Simulation summary

missing O atom near the interface of amorphous Al2O3 with amorphous InGa3Zn2O8, interface 1, depth 4.9 Å into a-InGa3Zn2O8, CN(Ga) = 1, CN(In) = 1, CN(Zn) = 1 / DFT-HSE06 (remark: one site in one model; a metastable level; the glass itself may hold the carrier; this method missed its lab check) / transition level above valence band of amorphous InGa3Zn2O8 (+1/0) 2.71 eV / transition level below conduction band of amorphous InGa3Zn2O8 (+1/0) 0.15 eV / transition level above valence band of amorphous Al2O3 (+1/0) 2.48 eV / transition level below conduction band of amorphous Al2O3 (+1/0) 2.96 eV
missing O atom near the interface of amorphous HfO2 with amorphous InGa3Zn2O8, 0.7 Å into the a-InGa3Zn2O8 from interface 1 / HISS (remark: one site in one model; the glass itself may hold the carrier; a nearby site is lower; a lower state of another sort isn't counted; a lower structure may be missing; the same calculation in HSE06 missed its lab check) / transition level above valence band of amorphous InGa3Zn2O8 (+2/0) 3.67 eV